First-principles data

Fe-Pd-Ag-In compound FePdAgIn (space group F-43m, cubic), at 2 gigapascals / GGA-PBE / net magnetic moment 0.77 μB per atom
lithium manganese cobalt phosphide (Li$_{2}$MnCoP$_{2}$) (space group P-4m2, tetragonal), +1% biaxial strain parallel to (001) / GGA-PBEsol / density of states within about 0.2 eV of the Fermi level 0.527 states/eV per atom / energy relative to the unstrained cell 1.537 meV/atom / mean in-plane stress, positive in tension 1.878 GPa
thallium indium phosphide (TlIn$_{2}$P$_{3}$) (space group P3m1, trigonal), +4.5% axial strain in the [1-100] direction / SevenNet-l3i5 (machine-learned potential) / energy relative to the unstrained cell 12.80 meV/atom / uniaxial stress, positive in tension 3.378 GPa
lead tin titanium oxide (Pb$_{2}$SnTiO$_{6}$) (space group Fm-3m, cubic) / LDA+U / mean electron effective mass 0.28 electron masses
ordered Mo$_{0.5}$W$_{0.5}$Se$_{2}$, 2D sheet / optB86b-vdW / formation energy -0.54 eV per atom
MoAsBr (space group R3m, rhombohedral) / r²SCAN+rVV10 / elastic constant C33 55.44 GPa / elastic constant C44 17.27 GPa / Poisson's ratio (Hill average) 0.239
Zn$_{2}$As$_{3}$I (space group C2/c, monoclinic), uniaxial [010] strain of +1.5%, laterally clamped / GLLB-SC / computed smallest direct gap 1.755 eV
In3P2As (space group P3m1) / GGA-PBE / computed smallest direct gap 0.208 eV